Computed values

[r2SCAN on HSE06 geometries] hexagonal La2O3 (P-3m1), Ni on La's site, charge -2, spin 1/2, about C1 symmetry, nucleus: La with 7 O at 2.37 to 2.74 Å and 1 Ni at 3.00 Å, 3.0 Å from the atom with the most spin (remark: hardly checked against measurements for such a metal; the isotropic part lacks core polarization): isotropic HFCC for lanthanum-139 = -8.53 MHz, anisotropic ¹³⁹La hyperfine coupling constant b (A∥ = a + 2b) = -0.88 MHz